Calculated properties

Cu₂MgSiTe₄ (Amm2, No. 38); SevenNet-l3i5 (machine-learned potential); formation energy -0.2 eV/atom
CuZn₂La₂ (C2/m, No. 12); HISS; density of states within about 0.2 eV of the Fermi level 0.561 states/eV per atom
AgGe₂Te₃ (C2/c, No. 15), -2% (010) biaxial strain; DFT-r2SCAN; lattice constant a 7.090 Å; lattice constant b 12.75 Å; lattice constant c 7.076 Å; density 7.015 g/cm³; mean distance to the nearest neighbour 2.878 Å; shortest distance from Ge to its first shell of neighbours 2.860 Å
TiWSeS₃, sheet; DFT-r2SCAN; density of states within about 0.2 eV of the Fermi level 0.482 states/eV per atom
Ga₄InAs₄Sb (Cm, No. 8); DFT-r2SCAN; calculated smallest direct gap 0.360 eV
La6GeBi2 (Amm2); DFT-r2SCAN; density of states within about 0.2 eV of the Fermi level 1.038 states/eV per atom
YZn₂SrTe₄ (P2/m, No. 10); DFT-PBEsol; density of states within about 0.2 eV of the Fermi level 0.478 states/eV per atom; shear modulus (Hill average) 16.55 GPa; Young's modulus (Hill average) 44.04 GPa; Poisson's ratio (Hill average) 0.331; longitudinal speed of sound in a polycrystal 3.295 km/s; transverse speed of sound in a polycrystal 1.657 km/s
In4SbTe3S (Cm); DFT-HSE06 (remark: doubtful: it includes the strain energy of another functional's geometry); formation energy -0.3 eV/atom